Computed values

| formula | symmetry | case | functional | remark | result | measured |
|---|---|---|---|---|---|---|
| PdPt3Al3Ge | P1 | - | MACE-MPA-0 (machine-learned potential) | - | energy of formation -0.85 eV per atom | - |
| rutile SnO2(110) slab | - | 13.5 Å film | HSE06@PBE | - | electron affinity 6.43 eV | SnO2 (P42/mnm): electron affinity = 4.8 eV |
| TiMo2ReS8 | Pmm2, #25 | substitutional selenium impurity at the sulfur site (next to 2 Mo and 1 Ti), 1 in 16 | optB88-vdW | doubtful: it includes the strain energy of another functional's geometry | substitution energy 0.66 eV | - |
| CoPdSi2 | P21, #4 | - | r2SCAN meta-GGA | - | density of states within about 0.2 eV of the Fermi level 0.398 states/eV per atom | - |
| RuPdSi4 | R-3m, #166 | neutral ruthenium-site vacancy, 24-atom cell | SCAN | doubtful | density of states within about 0.4 eV of the Fermi level 0.328 states/eV per atom | - |
| CsCl-type RuSi | Pm-3m | (110) surface, 12.5 Å film | DFT (PBE) | - | surface energy 1.59 J/m² | - |
| BaCaZr2O6 | I-42m | - | HSE03 | - | calculated band gap 4.97 eV | - |
| In2CS(11-20) slab | P3m1, #156 | 7.6 Å film | DFT-LDA | - | calculated band gap 0.45 eV | - |